Computed values

| compound | symmetry | system | method | result | lab value |
|---|---|---|---|---|---|
| Hf₃Rh₆Zn₂Ga | Immm | - | HSEsol | cell volume per atom 14.8 Å³/atom | - |
| LaGaSi | I4₁md | - | DFT-PBEsol | cell volume per atom 21.6 Å³/atom | - |
| Sn5ZnS3Se3 | R3 | - | MACE-MPA-0 (machine-learned potential) | E_form -0.31 eV atom⁻¹ | - |
| IrRhZnAl | F4̄3m | -2.4% biaxial strain in the (110) plane, other dimensions held | DFT-PBEsol | lowest zone-center optical phonon frequency (negative if imaginary) 188.3 cm-1 | - |
| Sn₃MgO₄ | Amm2 | +3% shear strain between [010] and [100] | DD-RSH-CAM | calculated minimum vertical band gap 3.362 eV | - |
| Sn₂S₃Te | Pm | - | optB88-vdW | cell volume per atom 26.4 Å³/atom | - |
| InGa₂N₃ | P3m1 | on the lattice of InAl2N3 | SCAN0 | calculated minimum vertical band gap 2.854 eV | - |
| Sc₄Au₄SnGe₃ | P4̄3m | - | DFT-r2SCAN | E_form -0.80 eV atom⁻¹ | - |
| LaBr3 | Cmcm | - | r²SCAN+D3(BJ) | density 5.076 g/cm^3; average nearest-neighbor distance ⟨dNN⟩ 3.024 Å; lattice parameter a 4.256 Å; length of lattice vector b 12.55 Å; cell length c 9.276 Å; average distance between Br and its 2 nearest neighbours 3.042 Å | LaBr3 (hexagonal, P63/m): density = 5.1 g/cm³ (298 K) |
| MnGa | Pm-3m | - | DFT-PBEsol | magnetic moment per atom 0.90 μ_B/atom | - |
| BiRhCl₆ | C2 | - | r²SCAN+D3(BJ) | mean distance between the Cl site and its first-shell neighbors 2.358 Å | - |
| KInCl₄ | I4̄ | - | AK13 | hole effective mass mh* harmonically averaged over directions 2.486 m_e | - |